Simulation summary

Task: estimate the r²SCAN result for AlB2-type tantalum diboride.
Answer: shear wave velocity 4.08 km s⁻¹ and Debye temperature (Θ_D) 642 K
Experiment gives it a Debye temperature of 452 K (calorimetric, low temperature, acoustic modes only convention, low-temperature heat capacity).